Computed values

When a two-dimensional (2D) nanosheet of monoclinic PtSn₂S₃Se₃ in Cm (1 ML) is calculated with r²SCAN+rVV10, the enthalpy of formation is -0.44 eV/atom. When trigonal Al₂Nb₃Ti₃C₄ in P-3m1 is calculated with PET-OMat-S (machine-learned potential), the enthalpy of formation is -0.70 eV/atom. We ran DFT (PBE) on monoclinic cadmium metasilicate in Cm and found that its enthalpy of formation is -1.80 eV/atom. As measured, CdSiO3 (monoclinic, P21/c) has a formation enthalpy of -1189 kJ/mol, or -2.465 eV/atom (298 K). We ran PBE+D3(BJ) on tetragonal CuPN₂ in I-42d (remark: doubtful: it includes the strain energy of another functional's geometry) and found that its enthalpy of formation is -0.24 eV/atom.